4H-SiC in P6₃mc, Ca at the Si position, 4H polytype, quasi-cubic (k) Si site, charge +1, 3 unpaired electrons, no free-carrier scattering, 1e20 defects/cm³ by HSE06 (partly with r2SCAN force constants) + T-matrix and Boltzmann transport (remark: the same calculation in r2SCAN missed its lab check on dopants that give free carriers; leaves out scattering by the defect's spin or reorientation; from a small supercell, whose images affect the defect strongly) -> mean phonon-defect scattering rate τ⁻¹ at 2 THz from the mass perturbation VM alone 0.014 ns⁻¹, mean phonon-defect scattering rate τ⁻¹ at 3 THz from the mass perturbation VM alone 0.074 ns⁻¹, mean phonon-defect scattering rate τ⁻¹ at 4 THz from the mass perturbation VM alone 0.27 ns⁻¹, mean phonon-defect scattering rate τ⁻¹ at 6 THz from the mass perturbation VM alone 2.1 ns⁻¹, mean phonon-defect scattering rate τ⁻¹ at 8 THz from the mass perturbation VM alone 17 ns⁻¹, mean phonon-defect scattering rate τ⁻¹ at 12 THz from the mass perturbation VM alone 19 ns⁻¹
α-Al₂O₃ in R3̄c, P at the Al position, neutral, 1e20 defects/cm³ by HSE06 (partly with r2SCAN force constants) + T-matrix and Boltzmann transport (remark: the same calculation in r2SCAN missed its lab check) -> mean phonon-defect scattering rate τ⁻¹ at 2 THz from the mass perturbation VM alone 0.0016 ns⁻¹, mean phonon-defect scattering rate τ⁻¹ at 3 THz from the mass perturbation VM alone 0.0091 ns⁻¹, mean phonon-defect scattering rate τ⁻¹ at 4 THz from the mass perturbation VM alone 0.033 ns⁻¹, mean phonon-defect scattering rate τ⁻¹ at 6 THz from the mass perturbation VM alone 0.30 ns⁻¹, mean phonon-defect scattering rate τ⁻¹ at 8 THz from the mass perturbation VM alone 1.8 ns⁻¹, mean phonon-defect scattering rate τ⁻¹ at 12 THz from the mass perturbation VM alone 2.4 ns⁻¹